Simulation summary

formula; system; method; remark; energy required to remove 2 H as free atoms, with the charge staying at +2 [eV]
an O vacancy with added 2 H near the interface of amorphous Al2O3 on amorphous In3GaZn2O8; 6.7 Å into the amorphous In3GaZn2O8 from interface 2; HSE06; "one site in one model; the defect moves or rebonds away from this site; a lower structure may be missing; the passivant doesn't stay bonded at the defect; not checked against measurements"; 4.81